Simulation summary

formula, space group, system, method, remark, result
RuLa, "P63/mmc, no. 194", "neutral O interstitial (O(i)), 32-atom supercell, elemental reference states", MACE-MPA-0 (machine-learned potential), -, formation energy -3.40 eV
Al6Pt2TaTi3, "Imm2, no. 44", -, r2SCAN, -, lattice constant a 3.915 Å; lattice constant b 3.956 Å; lattice constant c 24.18 Å
SnRhSr, "P4/nmm, no. 129", "neutral Sn-site vacancy (V(Sn)), 24-atom supercell, elemental reference states", MACE-MPA-0 (machine-learned potential), -, formation energy 2.57 eV
Pd4Au3, C2/m, -, r2SCAN, -, volume 16.1 Å³ per atom
Zn4Ir2Ru2Sc3Mg, "Cm, no. 8", -, PBEsol, -, volume 15.3 Å³ per atom
RhAgRb2Cl6, "Fm-3m, no. 225", -, PBEsol, without LO-TO splitting, highest zone-center phonon frequency 319 cm⁻¹
GaCd2NO2, "Cmc21, no. 36", -, r2SCAN, -, hole mass (harmonic mean over directions) 0.791 m_e
Al3Pt2SrBa, "Cm, no. 8", -, PBEsol, -, bulk modulus 71 GPa